Calculated properties

At the DFT-HSE06 level, Sn2WSe4Te2 in P3m1 (remark: doubtful: it includes the strain energy of another functional's geometry) shows a heat of formation of -0.08 eV/atom. At the MS0 level, Nb8Fe in #69 (at a pressure of 8 GPa) shows a near-Fermi-level density of states (DOS, window half-width ≈ 0.2 eV) of 0.906 states/eV per atom.